| formula | system | method | remark | maximum possible log10 k∞ at 200 °C, k∞ in s⁻¹ | maximum possible log10 k∞ at 300 °C, k∞ in s⁻¹ | maximum possible log10 k∞ at 400 °C, k∞ in s⁻¹ |
|---|---|---|---|---|---|---|
| gas-phase reaction ZnMeEt → ZnEt + Me | - | a collision-limit estimate on ωB97M(2)//PBE0-D3(BJ) | not checked against measurements | -16.4 | -10.4 | -6.2 |
| gas-phase reaction BCl2(hfac) → BCl2 + hfac | hfac: hexafluoroacetylacetonato | a collision-limit estimate on r²SCAN-D4//PBE0-D3(BJ) | not checked against measurements | -35.3 | -25.4 | -18.5 |
| the gas-phase reaction AuMe3(OH2) → AuMe3 + H2O | - | a collision-limit estimate on ωB97M-V//PBE0-D3(BJ) | not checked against measurements | 10.0 | 11.2 | 12.0 |
| gas-phase reaction Ir(EtCp)(C2H4)2 → Ir(C2H4)2 + EtCp | - | a collision-limit estimate on ωB97M(2)//PBE0-D3(BJ) | not checked against measurements; far from the other functionals | -23.8 | -16.1 | -10.7 |